Computed values

When a Ga atom (bonded to 4 O at 1.80 to 1.88 Å) in a-InGaO (In:Ga = 1:2) (quenched sample no. 2, free of defects) is calculated with HSE06 on r2SCAN geometries (remark: such values missed their lab check; a learned potential made the glass; the sign means little, as η is near 1), the ⁷¹Ga quadrupole coupling C_Q (eQV_zz/h) is -12.5 MHz.

We ran DFT-r2SCAN on an O atom (bonded to 3 In and 1 Ga at 1.90 to 2.49 Å) in a-InGaO (In:Ga = 3:1) (quenched sample no. 2, free of defects) (remark: such values missed their lab check; a learned potential made the glass; the sign means little, as η is near 1) and found that its ¹⁷O quadrupole coupling C_Q (eQV_zz/h) is -2.38 MHz and its η (EFG) is 0.97.

When SiH$_{4}$-adsorbed hydroxylated m-HfO$_{2}$ ($\bar{1}$11) surface, 2.3 bridging and 2.3 terminal OH groups/nm² (molecular adsorption, coverage 0.76 nm⁻²) is calculated with HSE06-D3//r2SCAN+rVV10 (remark: not checked against measurements), the E$_{ad}$ (negative values indicate attraction to the surface) is -0.71 eV.

We ran HSE06 ΔSCF on r2SCAN+rVV10 geometries on a C atom (in C2H6N; bonded to 3 H and N; one of 2 alike) of reacted Sn(NMe2)4 (split into C6H19N3Sn (with H from the slab, on Si) and C2H6N (on Si)) on OH/H-terminated Si(100)-(2×1) (one of each per dimer, all OH on the same side of the dimer row) (at a coverage of 0.85/nm²) (remark: not checked against measurements; other products may be lower) and found that its C 1s core-electron binding energy shift (ΔCEBE) relative to C attached to 3 H and one N in gaseous Sn(N(CH3)2)4 is -0.97 eV.

When RuO$_{4}$ on Ru(10$\bar{1}$1) is calculated with rev-vdW-DF2 (remark: this method missed its lab check on binding energies; some starts fell apart, so it may be short-lived), the adsorption Gibbs free energy ΔG$_{ads}$(T, p) at T = 200 °C and p = 10 Pa, harmonic approximation is -4.94 eV, the adsorption Gibbs free energy ΔG$_{ads}$(T, p) at T = 300 °C and p = 10 Pa, harmonic approximation is -4.68 eV and the adsorption Gibbs free energy ΔG$_{ads}$(T, p) at T = 400 °C and p = 10 Pa, harmonic approximation is -4.42 eV.

We ran PBE0-D3(BJ)//ωB97X-D3(BJ) on the loss of O⁻ from Sn(O)H on gas-phase electron attachment to leave neutral SnH (remark: not checked against measurements) and found that its E$_{th}$ (thermochemical, 0 K) is 2.19 eV.

We ran rev-vdW-DF2 on the band of the bend of CH bonded to three C (mixed with the motion of the slab's own bonds; 8 modes per cell) at the reacting site before the step C-H* + SiMe3(NMe2) → C-SiMe3* + HNMe2 on diamond(111), with one H on each top C atom (0.9 nm² cell) (remark: not checked against measurements) and found that its surface-normal component of the infrared intensity per cell is 0.0 km/mol.

We ran DFT-r2SCAN on rhombohedral LuHCl (space group No. 166) (relaxed using the r2SCAN functional) (remark: without dispersion, so weakly bound layers or chains may lie too far apart) and found that its specific Sharvin conductance, (0001) plane is 0.0180 ×10¹⁵ S/m², its specific Sharvin conductance, (10$\bar{1}$0) plane is 0.117 ×10¹⁵ S/m², its specific Sharvin conductance, (11$\bar{2}$0) plane is 0.117 ×10¹⁵ S/m² and its specific Sharvin conductance, (10$\bar{1}$1) plane is 0.116 ×10¹⁵ S/m².

We ran scalar-relativistic LDA on an isolated pair of neutral Mn and Mo atoms (lowest electronic state found, relative to the separate atoms) (remark: not checked against measurements) and found that its potential energy of interaction with the atoms 2 Å apart is -2.723 eV and its potential energy of interaction with the atoms 2.2 Å apart is -2.344 eV.

We ran harmonic transition-state theory on r2SCAN+rVV10//rev-vdW-DF2 on the reaction of adsorbed Ti(NH)F to give adsorbed Ti(HF)N on a slab of TiN(100) terminated by N/Ti (remark: the same calculation in rev-vdW-DF2 missed its lab check on barriers; probably too high; no saddle, and the path may rise further; a reactant or product has no intact minimum) and found that its log10 of the rate constant of the forward reaction in s⁻¹ at 200 °C is -17.6, its log10 of the rate constant of the forward reaction in s⁻¹ at 300 °C is -12.0 and its log10 of the rate constant of the forward reaction in s⁻¹ at 400 °C is -8.1.

We ran PBE0-D3(BJ)/SMD//B3LYP-D4 on the aqueous cleavage of the Si-Si bond of Si(OH)2-Si on an edge of a ten-atom cage cut from silicon and capped with H, as on a (100) face (a cluster model of silicon) by HF2⁻ (3 further explicit waters, etchant at 1 mol/L, associative path) (remark: this method missed its lab check) and found that its ΔG(separated reactants → product complex) at 25 °C is -56.7 kJ mol⁻¹.

We ran r2SCAN+rVV10 on SiMe2(NMe2)2 adsorbed on Si0.5Ge0.5(100)-(2×1), with one H on each dimer atom (molecular adsorption, coverage 0.82 nm⁻²) (remark: one random arrangement of the alloy) and found that its d$_{min}$(N_ads···H_surf), nonbonded is 2.49 Å and its maximum change in C–H bond length upon adsorption is -0.012 Å.

When the gas-phase reaction LaCp2(NHMe) → LaCp2 + NHMe is calculated with a collision-limit estimate on PBE0-D3(BJ) (remark: not checked against measurements), the upper limit of log10 k∞ (k∞ in s⁻¹) at 200 °C is -20.1, the upper limit of log10 k∞ (k∞ in s⁻¹) at 300 °C is -13.4 and the upper limit of log10 k∞ (k∞ in s⁻¹) at 400 °C is -8.8.

We ran DFT-r2SCAN on an O atom (bonded to 2 Ga and 1 Zn; 2.94 Å from the defect) at an O vacancy (charge +2; the missing O was bonded to 1 Ga and 2 Zn; nearest metals Zn at 2.0 Å, Ga at 2.0 Å, Zn at 2.5 Å, Zn at 3.2 Å and Ga at 3.2 Å) in a-GaZnO (Ga:Zn = 1:5) (remark: such values missed their lab check; a learned potential made the glass) and found that its ¹⁷O quadrupole coupling C_Q (eQV_zz/h) is 5.21 MHz and its η (EFG) is 0.73.

We ran LC-ωPBE-D3(BJ)/SMD//B3LYP-D4 on the cleavage of the Ga–P bond by HF in water for the Ga(OH)$_{2}$(H$_{2}$O)-PH$_{2}$ cluster model of GaP (with 4 extra explicit water molecules and 1 M etchant, route where the new group first attaches to the metal) (remark: this method missed its lab check; in ωB97M-V/SMD it lies below a neighboring minimum, so is no barrier from that side; includes the metal's uptake of water; the metal may hold too few waters) and found that its ΔG(TS3, Ga–P cleavage) vs. separated reactants at 25 °C is -20.2 kJ mol⁻¹.

When Nb_Si-V_Si pair in hexagonal niobium disilicide (space group No. 180) is calculated with DFT-r2SCAN (remark: this method missed its lab check on diffusion in compounds), the E$_{m}$ along c is 1.69 eV and the activation energy for diffusion along c (formation + migration), stoichiometric crystal at 300 °C is 6.09 eV.

We ran LAK on r2SCAN geometries on an In atom (bonded to 6 O; 3.42 Å from the defect) at an O vacancy holding two H (charge 0; as two H on metals; the missing O was bonded to 2 In and 2 Zn; nearest metals Zn at 2.1 Å, Zn at 2.2 Å, In at 2.2 Å, In at 2.5 Å and Zn at 3.5 Å) in amorphous In-Ga-Zn-O (In:Ga:Zn = 1:1:2) (remark: such values missed their lab check, which had only other elements; a learned potential made the glass) and found that its quadrupole coupling constant C_Q of ¹¹⁵In is -122 MHz.

When the aqueous equilibrium [Si(C2HO4)(OH)3(H2O)] ⇌ [Si(C2O4)(OH)3]⁻ + H2O + H⁺ (ligand, in any protonation state: oxalate) is calculated with ωB97M-V/SMD//B3LYP-D4 with no outer waters and a literature proton hydration energy (remark: this method missed its lab check; the method's mean absolute error on like measurements is 4.1 log units), the pK_a at 25 °C is -8.0 and the ΔG°_rxn(25 °C) is -45.5 kJ mol⁻¹.

We ran DD-PBE0 on HSE06 geometries on interstitial oxygen in B1 magnesia (charge -1, spin 1/2, about D3d symmetry, nucleus: Mg with 6 O at 1.85 to 2.25 Å, 1.85 Å from the atom with the most spin, mean of 6 alike) (remark: this charge is never the stable one; the isotropic part lacks core polarization) and found that its ²⁵Mg isotropic hyperfine coupling constant is 3.17 MHz and its b(²⁵Mg) = (A∥ − a)/2 is -0.23 MHz.

We ran r2SCAN on r2SCAN+rVV10 geometries on a Cl atom (in AlCl2; bonded to Al; accepting 3 H bonds from N; one of 2 alike) of the adsorbed product of the step N-H* + AlCl3 → N-AlCl2* + HCl on AlN(10$\bar{1}$0) with one NH$_{2}$ on each surface Al atom and one H on each surface N atom (at a coverage of 1.08/nm²) (remark: the product may have lower forms) and found that its Bader atomic charge q(Cl) in the electronic ground state is -0.81 e, its Bader charge on Cl in the core-hole state, including the charge of the hole is -0.01 e and its Bader electron gain ΔN of the adsorbate in response to core ionization (overestimates the transferred charge) is 0.18.

When gaseous Cd(OH)2⁺ (doublet, cation of: dihydroxocadmium) is calculated with ωB97X-D3(BJ), the shortest Cd–O bond length (central atom to ligand) is 1.926 Å, the maximum Cd–O distance (central atom to ligand) is 2.171 Å and the O–Cd–O valence angle is 175 deg.

We ran scalar-relativistic LDA on the K–Pb pair (neutral atoms, isolated) (lowest state found, E(AB) − E(A) − E(B)) (remark: not checked against measurements) and found that its potential energy of interaction with the atoms 0.7 Å apart is 729.1 eV, its potential energy of interaction with the atoms 0.8 Å apart is 444.6 eV and its potential energy of interaction with the atoms 0.9 Å apart is 282.6 eV.

We ran r2SCAN+rVV10 on one Ar atom in SiO$_{2}$ (amorphous, ordinary density, from bond switching) (min.-energy site, 1 cell, d(center–nearest atom) = 3.25 Å in pristine glass, min. contact d(Ar···O) = 3.27 Å) (remark: not checked against measurements; the glass is a bond-switching model) and found that its energy of solution from the gas phase (negative if energetically favourable) is -0.27 eV and its change in zero-point energy on dissolution is 0.01 eV.

We ran DFT-r2SCAN on a Ga atom (bonded to 4 O; to 5 O without the defect; 3.90 Å from the defect) at interstitial H (charge +1; as a hydroxyl; nearest metals In at 2.4 Å, Ga at 2.5 Å, In at 2.6 Å, Ga at 3.0 Å and Ga at 3.4 Å) in a-InGaO (In:Ga = 1:5) (remark: not checked against measurements; a learned potential made the glass; without the cell's charged background, about 0.2 eV higher per unit of positive charge; with the core hole its sign may differ) and found that its initial-state ΔBE(Ga 1s) vs. the Ga mean in the defect-free film is -0.13 eV and its defect-induced initial-state shift in the Ga 1s binding energy of the same atom is 0.29 eV.

We ran binary-encounter-Bethe (BEB) theory on Hartree-Fock orbitals with an ωB97M-V threshold on gaseous Ge(hmds) (name: (bis(trimethylsilyl)amido)germanium) (remark: not checked against measurements) and found that its total electron ionization cross section at 50 eV is 28.0 Å², its total electron ionization cross section at 70 eV is 29.1 Å², its total electron ionization cross section at 100 eV is 27.8 Å², its total electron ionization cross section at 200 eV is 21.5 Å², its total electron ionization cross section at 500 eV is 12.3 Å² and its total electron ionization cross section at 1000 eV is 7.38 Å².

When the wet chemical oxidation of the Ge-Si bond in SiGe (cluster model Ge(SiH$_{3}$)(OH)$_{2}$-SiH$_{3}$) by aqueous H$_{2}$O$_{2}$ (3 additional explicit water molecules, 1 M etchant, stepwise oxidation) is calculated with DLPNO-CCSD(T)/CBS//B3LYP-D4 plus ωB97M-V/SMD solvation (remark: this method missed its lab check), the ΔG(separated reactants → product complex) at 25 °C is -446.3 kJ mol⁻¹.

When rutile TiO2 with 2 Gd for Ti and 1 O vacancy in 16 formula units (lowest arrangement found, stress-free, space group P1, the ideal rutile cell's axes a ≤ b) is calculated with PBEsol on r2SCAN+rVV10 geometries (remark: not checked against measurements; the rutile cell is partly reconstructed; the rutile cell can't hold a distortion that may lower it), the mean Born dynamical charge of titanium in the a direction is 5.64 e, the mean titanium dynamical effective charge along the b axis is 5.55 e, the site-averaged BEC of Ti along c is 6.59 e, the mean Born dynamical charge of gadolinium in the a direction is 4.09 e, the mean gadolinium dynamical effective charge along the b axis is 4.17 e and the site-averaged BEC of Gd along c is 4.89 e.

We ran ωB97X-D3(BJ) on the transition state of the gas-phase abstraction Ni(tmeda)Cl2 + CH3 → Ni(CH3N(CH3)CH2CHN(CH3)CH3)Cl2 + CH4 (doublet path; tmeda: tetramethylethylenediamine) (remark: spin-contaminated) and found that its interatomic distance R(C-H) of the cleaving bond is 1.31 Å, its breaking-bond C-H MBO is 0.50, its interatomic distance R(C-H) of the incipient bond is 1.40 Å and its BO_Mayer(C–H) of the forming bond is 0.54.

When a free-standing (010) film of 6 cation layers cut from polar orthorhombic (Pca21) Hf0.5Zr0.5O2 (polar axis c, Hf and Zr in alternate planes, with 2 NH3 taken up on each face per 27 Å² cell) is calculated with r2SCAN+rVV10 (remark: not checked against measurements), the mean cation–NH$_{3}$ bond distance for 1-fold coordinated NH$_{3}$ at the surface is 2.35 Å, the net Bader charge averaged over surface NH$_{3}$ units each bonded to 1 metal ion is 0.03 e, the average metal–oxygen bond distance for surface O bonded to 2 cations is 2.05 Å, the ⟨q$_{Bader}$⟩ of surface O_2c is -1.30 e, the average metal–oxygen bond distance for surface O bonded to 4 cations is 2.21 Å and the ⟨q$_{Bader}$⟩ of surface O_4c is -1.35 e.

We ran DFT-HSE06 on a missing lanthanum atom in rhombohedral lanthanum aluminum oxide (space group No. 167) (ground-state structure at each charge state q) (remark: rough, as the host's stress is far from linear; the supercell may bias an open shell's anisotropy; it may have changed its form; not checked against measurements) and found that its thermodynamic transition level (-2/-3) relative to the valence band maximum, uniaxial stress along [100] giving +1% strain, energetically preferred orientation is 0.791 eV.

We ran r2SCAN+rVV10 on the clean NiAl(110) surface after uptake of 4.3 S atoms/nm² (surface area of 0.92 nm² per cell) and found that its number of back bonds broken in the simulation cell is 0.0.

When Ag_Se defect in a free-standing 2H-WSe$_{2}$ monolayer is calculated with r2SCAN+rVV10 (remark: such values missed their lab check), the trap level E$_{t}$ − E$_{v}$ (+/0) is 0.56 eV, the trap depth E$_{c}$ − E$_{t}$ (+/0) is 1.15 eV, the position of the +1/0 defect transition level relative to E$_{vac}$ is -4.79 eV, the trap level E$_{t}$ − E$_{v}$ (0/−) is 1.52 eV, the trap depth E$_{c}$ − E$_{t}$ (0/−) is 0.18 eV and the position of the 0/-1 defect transition level relative to E$_{vac}$ is -3.82 eV.